Calculated properties

crystal	space group	system	functional	result
HfZr3STe7	P3m1, #156	(0001) plane strained biaxially by +0.8%	rev-vdW-DF2	electronic DOS in a window of about ±0.4 eV centered on the Fermi energy 0.341 states/eV per atom; total energy per atom referenced to zero strain 0.806 meV atom⁻¹; mean in-plane stress (negative in compression) 0.629 GPa
NiZn2Cu5 intermetallic	Pmmm, #47	-	r²SCAN	electronic DOS in a window of about ±0.2 eV centered on the Fermi energy 0.349 states/eV per atom
La4Zn3 intermetallic	R-3, #148	-	r²SCAN	lattice parameter a 14.25 Å; lattice parameter c 6.530 Å; density 6.523 g/cm³; average nearest-neighbor distance 3.197 Å
ZrMnRh2 intermetallic	P4/mmm, #123	-	MS-B86bl	electronic DOS in a window of about ±0.4 eV centered on the Fermi energy 0.339 states/eV per atom; highest spin magnetic moment among all atomic sites 3.966 μB
Sr4Sb2S	I4/mmm, #139	-	r2SCAN+SOC	hole effective mass (harmonic mean over directions) 0.324 m_0
potassium gallium arsenide (K2Ga2As3)	P21/c, #14	uniaxially strained by +1.5% along [100]	LDA	calculated band gap 0.82 eV
scandium yttrium gallium nitride (Sc3Y2Ga2N7)	R3m, #160	-	HSE06	calculated band gap 1.40 eV
ScNi2	Fd-3m	-	MACE-MPA-0 (machine-learned potential)	longitudinal wave velocity of the polycrystalline aggregate 5.772 km s⁻¹; transverse acoustic velocity vT in polycrystalline form 3.111 km s⁻¹; Debye temperature derived from elastic moduli 432.5 K